hexagonal MoSe2 (2H, P63/mmc) with 12.5% V occupancy of the Mo site (2.0×10²¹ V atoms/cm³), non-SOC calculation, bulk layered phase, ordered array of charge-neutral dopants, undoped lattice constants from r2SCAN+rVV10 by r2SCAN on r2SCAN+rVV10 geometries (remark: not checked against measurements) => mean energy of the majority-spin V d level in the conduction band (above the valence band edge) 1.43 eV, bottom of the majority-spin V d level in the conduction band (above the valence band edge) 0.840 eV, top of the majority-spin V d level in the conduction band (above the valence band edge) 2.45 eV, filling of the majority-spin V d level in the conduction band 0.0 %, share on V of the majority-spin V d level in the conduction band 39 %